DFT results

Nb₃WPt₄Si₄ (space group Pm, monoclinic)
functional: PBEsol
density: 12.64 g cm⁻³
avg. NN distance r_NN: 2.450 Å
lattice parameter a: 6.348 Å
b-axis lattice constant: 3.824 Å
c-axis length: 7.334 Å
β (conventional cell): 90.28 °

WVN₂ (space group P6₃/mmc, hexagonal), +1.2% [112̄0] uniaxial strain
functional: PBE
lattice parameter a: 2.802 Å
c-axis length: 11.12 Å
density: 11.46 g cm⁻³
avg. NN distance r_NN: 2.103 Å
distance from nitrogen to the closest atom in its first coordination shell: 2.073 Å
longest N bond length in the first coordination shell: 2.197 Å

TiVO₄ (space group I4̄m2, tetragonal), +4.5% shear deformation between [110] and [001]
functional: PBE
magnetic moment: 0.17 μ_B/atom

GaHf₂NbO₈ (space group I4̄, tetragonal)
functional: r2SCAN
calculated bandgap: 3.50 eV

antimony trichloride (SbCl₃) (space group P6₃, hexagonal)
functional: AM05
remark: doubtful: it relaxed to a cell whose proportions differ from the given one's by over 8%
atomic volume: 39.1 Å3/atom

thallium gallium disulfide (TlGaS₂), 2D form
functional: HSE06@PBE
remark: doubtful
conduction band minimum below the vacuum level: 5.02 eV

InGaSe₂, 2D form, ε_biax = -1.5% in plane
functional: PBEsol
hole effective mass m_h* harmonically averaged over directions: 0.324 m0

Sc2AlGaO6 (space group R3), +2.4% biaxial strain in the (0001) plane
functional: PBE
atomic volume: 10.9 Å3/atom

BaMoO₂S (space group P4/mmm, tetragonal), with the lattice vectors of SrMoO₂S
functional: PBEsol
avg. NN distance r_NN: 2.237 Å
⟨d⟩ from the Ba site to its 12 NNs: 3.025 Å

Eu₃Pt₄Ge₁₆ (space group I4/mmm, tetragonal)
functional: PBE+U
magnetic moment: 0.30 μ_B/atom

Li₃AuI₄ (space group I4/mmm, tetragonal)
functional: PET-MAD-S 1.6 (machine-learned potential)
enthalpy of formation: -1.10 eV/atom

CoPtB (space group Ima2, orthorhombic)
functional: MACE-MPA-0 (machine-learned potential)
lowest optical phonon frequency at Γ (imaginary shown as negative): 62.72 cm⁻¹

zinc-blende SiGe, (110) in-plane biaxial strain of +1.6%
functional: PET-MAD-S 1.6 (machine-learned potential)
lowest optical phonon frequency at Γ (imaginary shown as negative): 396.4 cm⁻¹

ZnTaO₃ (space group Pm3̄m, cubic)
functional: PBE
bulk modulus K: 200 GPa

TaCr₅N₆ (space group P6̄m2, hexagonal), (0001) in-plane biaxial strain of -3%
functional: PBE
near-Fermi-level density of states (DOS, window half-width ≈ 0.4 eV): 0.597 states/eV per atom
total energy per atom referenced to zero strain: 37.49 meV/atom
direction-averaged in-plane stress σ_ip (positive for tension): -24.17 GPa

CoGa2O4 (space group Fd-3m)
functional: PBE+U
lattice parameter a: 8.462 Å
expt.: a = 8.307 Å (partly inverse spinel, inversion parameter 0.45)

LiLaTa₂O₆ (space group P4/mmm, tetragonal)
functional: PBEsol
calculated bandgap: 0.00 eV

NbIrCo₂ (space group P4/mmm, tetragonal)
functional: PBEsol
enthalpy of formation: -0.35 eV/atom

In3GaAl2Sb6 (space group Cm), +0.8% biaxial strain in the (100) plane
functional: PBEsol
lattice parameter a: 14.82 Å
b-axis lattice constant: 4.521 Å
c-axis length: 12.75 Å
density: 5.164 g cm⁻³
avg. NN distance r_NN: 2.707 Å
distance from gallium to the closest atom in its first coordination shell: 2.652 Å

HgGeSe₂ (space group Pmn2₁, orthorhombic), (001) in-plane biaxial strain of -2.4%
functional: SCAN
remark: doubtful: it relaxed to a cell whose proportions differ from the given one's by over 8%
total energy per atom referenced to zero strain: 7.178 meV/atom
direction-averaged in-plane stress σ_ip (positive for tension): -1.764 GPa

Be₂GaN₂Cl (space group P6̄m2, hexagonal), with the lattice vectors of Be₂LuN₂Cl
functional: PBEsol
calculated bandgap: 0.72 eV

Ba₂SrPbHf₄O₁₂ (space group I4/mmm, tetragonal), -2.4% [100] uniaxial strain, lateral dimensions fixed
functional: r2SCAN
calculated direct gap E_g,dir: 4.303 eV

tin (Sn) (space group R3̄m, rhombohedral)
functional: PBEsol
near-Fermi-level density of states (DOS, window half-width ≈ 0.2 eV): 0.514 states/eV per atom

MgGeO₂ (space group Pnma, orthorhombic)
functional: LDA
hole effective mass m_h* harmonically averaged over directions: 0.942 m0